Simulation summary

Q: What does PBEsol ΔSCF on r2SCAN+rVV10 geometries give for an F atom (in FN; bonded to N) of reacted NF3 (split into FN (on Ge and Si), F (on Si) and F (on Ge)) on Cl-terminated Si₀.₅Ge₀.₅(100)-(2×1) (one Cl per dimer atom) (surface coverage 0.82 nm⁻²) (remark: one random arrangement of the alloy; other products may be lower; less sure, as electrons probably drifted into a level that the hole pulls down)?
A: The core-level F 1s binding energy (from the vacuum level of the adsorbate-free surface, calibrated to one measured line) is 690.88 eV.

Q: What does RPBE ΔSCF on r2SCAN+rVV10 geometries give for an F atom (bonded to 2 Ru of the surface) of the adsorbed product of the step WF6 → WF5* + F* on Ru(0001) slab with an ordered (2×2) overlayer of O adatoms in threefold hcp positions (¼ monolayer) (surface coverage 0.99 nm⁻²) (remark: its lab check passed, but had no case like this; the product may have lower forms)?
A: The core-level F 1s binding energy (from the Fermi level, calibrated to one measured line) is 682.83 eV.

Q: What does HSE06 ΔSCF on r2SCAN+rVV10 geometries give for a surface F atom (bonded to Si, and to Zr of the adsorbate; level with the adsorbate-free surface's top heavy atom) beside intact adsorbed ZrCl4 on β-Si3N4(0001) with 6.0 F and 6.0 NH per nm² (coverage 0.67 per nm²) (remark: its lab check passed, but had no case like this)?
A: The core-level F 1s binding energy (from the vacuum level of the adsorbate-free surface, calibrated to one measured line) is 692.42 eV.

Task: estimate the r2SCAN ΔSCF on HSE06 geometries result for an added F atom (bonded to 2 Hf at 2.07 to 2.24 Å with an angle of 139°; 0.3 Å into the amorphous SiO2 from the interface) at an O vacancy with added 2 F (charge 0; 0.8 Å into the amorphous HfO2 from the interface) in a stack of amorphous HfO₂/amorphous SiO₂ heterostructure (remark: atoms' shifts narrowly missed their lab check; one small model of the interface; includes a wider rearrangement of the stack).
Answer: core-level F 1s binding energy (from the valence band maximum of amorphous HfO2, calibrated to one measured line) 682.86 eV

Q: What does HSE06 ΔSCF on r2SCAN+rVV10 geometries give for an F atom (in F5Mo; bonded to Mo, and to Hf of the surface) of reacted MoF6 (split into F5MoO (with O from the slab, on Hf) and F (on Hf)) on hydroxylated monoclinic HfO2(001), with 7.6 bridging OH per nm² (coverage 0.95 per nm²) (remark: its lab check passed, but had no case like this; other products may be lower)?
A: The core-level F 1s binding energy (from the vacuum level of the adsorbate-free surface, calibrated to one measured line) is 689.91 eV.

Q: What does PBEsol ΔSCF on HSE06 geometries give for an added F atom (bonded to 1 Zr at 2.12 Å and 1 Hf at 2.12 Å with an angle of 122°; 0.4 Å into the orthorhombic Hf0.5Zr0.5O2 from the interface) at an O vacancy with added F (charge +1; 0.4 Å into the orthorhombic Hf0.5Zr0.5O2 from the interface) in a stack of orthorhombic Hf0.5Zr0.5O2(100) on amorphous SiO2 (remark: atoms' shifts narrowly missed their lab check; one small model of the interface; the alloy is an ordered stand-in)?
A: The core-level F 1s binding energy (from the valence band maximum of orthorhombic Hf0.5Zr0.5O2, calibrated to one measured line) is 683.37 eV.

Q: What does HSE06 ΔSCF on r2SCAN+rVV10 geometries give for an F atom (in a molecule with no bond to the surface; bonded to C; one of 3 alike) of intact adsorbed CF3COOH on Si(100)-(2×1) with every dimer capped by one OH and one H, the OH groups aligned on one side of the row (surface coverage 0.85 nm⁻²) (remark: the surface is metastable, as it has a lower form; at best metastable, as a reacted form is lower)?
A: The core-level F 1s binding energy (from the vacuum level of the adsorbate-free surface, calibrated to one measured line) is 693.21 eV.

Task: estimate the HSE06 ΔSCF on r2SCAN+rVV10 geometries result for an F atom (bonded to C; one of 6 alike) of intact adsorbed hexafluoroacetylacetone (enol) on bare (110) face of InP (surface coverage 0.68 nm⁻²) (remark: its lab check passed, but had no case like this).
Answer: core-level F 1s binding energy (from the vacuum level of the adsorbate-free surface, calibrated to one measured line) 692.60 eV

Task: estimate the PBEsol ΔSCF on r2SCAN+rVV10 geometries result for an F atom (bonded to Hf; one of 4 alike) of intact adsorbed HfF4 on amorphous SiO2 with 2.1 OSiMe3 and 2.1 OH per nm² (coverage 0.69 per nm²) (remark: its lab check passed, but had no case like this; one small patch, and a learned potential made the glass; the surface is metastable, as it has a lower form).
Answer: core-level F 1s binding energy (from the vacuum level of the adsorbate-free surface, calibrated to one measured line) 689.56 eV

Task: estimate the HSE06 ΔSCF result for an added F atom (bonded to 3 Hf at 2.20 to 2.31 Å; 2.1 Å into the amorphous HfO2 from the interface) at an O vacancy with added 2 F (charge +2; 1.5 Å into the amorphous HfO2 from the interface) in a stack of amorphous HfO2 on amorphous InGa3Zn2O8 (remark: atoms' shifts narrowly missed their lab check; one small model of the interface; includes a wider rearrangement of the stack).
Answer: core-level F 1s binding energy (on a scale that puts the mean O 1s line of the amorphous HfO2 at 531 eV, calibrated to one measured line of each element) 686.72 eV

Q: What does r2SCAN ΔSCF on r2SCAN+rVV10 geometries give for an F atom (bonded to Ge of the surface; F-surface Ge 1.80 Å) of reacted ClF3 (split into ClF (with no bond to the surface) and 2 × F (on Ge)) on Ge(100)-(2×1) with every dimer capped by one OH and one H, the OH groups aligned on one side of the row (surface coverage 0.78 nm⁻²) (remark: other products may be lower)?
A: The core-level F 1s binding energy (from the vacuum level of the adsorbate-free surface, calibrated to one measured line) is 689.35 eV.

Task: estimate the PBEsol ΔSCF on r2SCAN+rVV10 geometries result for an F atom (bonded to Ga and In of the surface) of reacted ClF3 (split into Cl (on As and In), F (on Ga), F (on In) and F (on Ga and In)) on bare (110) face of In₀.₅Ga₀.₅As (surface coverage 0.69 nm⁻²) (remark: its lab check passed, but had no case like this; the alloy is an ordered stand-in; other products may be lower).
Answer: core-level F 1s binding energy (from the vacuum level of the adsorbate-free surface, calibrated to one measured line) 688.88 eV

Q: What does r2SCAN ΔSCF on r2SCAN+rVV10 geometries give for an F atom (in F5Mo; bonded to Mo, and to Zn of the surface; F-Mo 2.09 Å, F-surface Zn 1.91 Å) of reacted MoF6 (split into F5MoO (with O from the slab, on Zn) and F (on Zn)) on fluorinated ZnO(101̄0) (wurtzite) with F at 11.9 per nm² (surface coverage 0.75 nm⁻²) (remark: its lab check passed, but had no case like this; the surface is metastable, as it has a lower form; other products may be lower)?
A: The core-level F 1s binding energy (from the vacuum level of the adsorbate-free surface, calibrated to one measured line) is 691.42 eV.

Task: estimate the HSE06 ΔSCF on r2SCAN+rVV10 geometries result for an F atom (bonded to Ti of the surface; one of 2 alike) of reacted F2 (split into 2 × F (on Ti)) on hydroxylated anatase TiO₂(001) surface (4.7 terminal OH/nm²) (surface coverage 0.78 nm⁻²) (remark: its lab check passed, but had no case like this; the real surface's full reconstruction is left out; other products may be lower).
Answer: core-level F 1s binding energy (from the vacuum level of the adsorbate-free surface, calibrated to one measured line) 689.66 eV

Q: What does HSE06 ΔSCF on r2SCAN+rVV10 geometries give for an F atom (in CF; bonded to C) of reacted CF2 (split into CF (on Al and O) and F (on Al)) on amorphous Al₂O₃ bearing 7.2 fluorine atoms per square nanometer (surface coverage 0.90 nm⁻²) (remark: its lab check passed, but had no case like this; one small patch, and a learned potential made the glass; the surface is metastable, as it has a lower form; other products may be lower)?
A: The core-level F 1s binding energy (from the vacuum level of the adsorbate-free surface, calibrated to one measured line) is 693.95 eV.

Task: estimate the r2SCAN ΔSCF on r2SCAN+rVV10 geometries result for an F atom (bonded to C, and to Ti of the surface; one of 2 alike) of intact adsorbed CH2F2 on bare (100) face of TiN (surface coverage 0.86 nm⁻²) (remark: its lab check passed, but had no case like this; the hole is probably overscreened in this small cell).
Answer: core-level F 1s binding energy (from the Fermi level, calibrated to one measured line) 689.05 eV

Q: What does PBEsol ΔSCF on r2SCAN+rVV10 geometries give for an F atom (bonded to 2 W of the surface; one of 2 alike) of reacted CF3 (split into CF (on W) and 2 × F (on W)) on adsorbate-free W(110) (surface coverage 0.88 nm⁻²) (remark: its lab check passed, but had no case like this; other products may be lower)?
A: The core-level F 1s binding energy (from the Fermi level, calibrated to one measured line) is 684.56 eV.

Task: estimate the PBEsol ΔSCF on r2SCAN+rVV10 geometries result for a surface F atom (bonded to Ga, and to Hf of the adsorbate; 0.3 Å below the adsorbate-free surface's top heavy atom; one of 3 alike) beside reacted HfCl4 (split into Cl3Hf (on F and Ga) and Cl (on Ga)) on fluorinated β-Ga₂O₃(010) bearing 2.9 terminal and 8.7 bridging F per square nanometre (surface coverage 0.73 nm⁻²) (remark: its lab check passed, but had no case like this; the surface is metastable, as it has a lower form; other products may be lower).
Answer: core-level F 1s binding energy (from the vacuum level of the adsorbate-free surface, calibrated to one measured line) 692.29 eV

Q: What does r2SCAN ΔSCF on HSE06 geometries give for an added F atom (bonded to 1 In at 2.21 Å and 2 Hf at 2.28 to 2.35 Å; 2.3 Å into the amorphous HfO2 from the interface) at an O vacancy with added F (charge +1; 2.3 Å into the amorphous HfO2 from the interface) in a stack of amorphous HfO₂/amorphous In₂O₃ heterostructure (remark: atoms' shifts narrowly missed their lab check; one small model of the interface)?
A: The core-level F 1s binding energy (from the valence band maximum of amorphous In2O3, calibrated to one measured line) is 683.45 eV.

Q: What does PBEsol ΔSCF on r2SCAN+rVV10 geometries give for an F atom (in F4W; bonded to W, and to Zr of the surface; F-W 2.18 Å, F-surface Zr 2.10 Å) of the adsorbed product of the step WF5* → WF4* + F* (earlier: WF6 dissociates at its bond to F) on clean m-ZrO₂(1̄11) (surface coverage 0.75 nm⁻²) (remark: its lab check passed, but had no case like this; the product may have lower forms)?
A: The core-level F 1s binding energy (from the vacuum level of the adsorbate-free surface, calibrated to one measured line) is 689.77 eV.

Task: estimate the r2SCAN ΔSCF on r2SCAN+rVV10 geometries result for an F atom (in C5HF6O2; bonded to C; one of 6 alike) of reacted hexafluoroacetylacetone (enol) (split into C5HF6O2 (on Mg) and H (on O)) on bare (100) face of MgO (surface coverage 0.71 nm⁻²) (remark: its lab check passed, but had no case like this; other products may be lower).
Answer: core-level F 1s binding energy (from the vacuum level of the adsorbate-free surface, calibrated to one measured line) 693.02 eV

Task: estimate the HSE06 ΔSCF on r2SCAN+rVV10 geometries result for an F atom (in CHF2; bonded to C; one of 2 alike) of reacted CF2 (turned into CHF2 (with H from the slab, on O)) on (0001) surface of 4H-SiC with every top-layer Si atom terminated by a single OH (surface coverage 1.02 nm⁻²) (remark: an idealized termination; other products may be lower).
Answer: core-level F 1s binding energy (from the vacuum level of the adsorbate-free surface, calibrated to one measured line) 691.86 eV

Task: estimate the PBEsol ΔSCF on r2SCAN+rVV10 geometries result for an F atom (in C4F4; bonded to C; one of 4 alike) of reacted hexafluorobutadiene (split into 2 × F (on Al) and C4F4 (on Al)) on adsorbate-free Al(111) (surface coverage 0.91 nm⁻²) (remark: its lab check passed, but had no case like this; other products may be lower).
Answer: core-level F 1s binding energy (from the Fermi level, calibrated to one measured line) 685.49 eV